r2SCAN meta-GGA run on Mo2NiP (C2/m), (100) surface, no spin finished: γ_surf = 2.44 J/m²
r2SCAN+rVV10 run on ScZr₂Si₂(221) surface (P4/mbm, #127) finished: γ_surf = 2.09 J/m²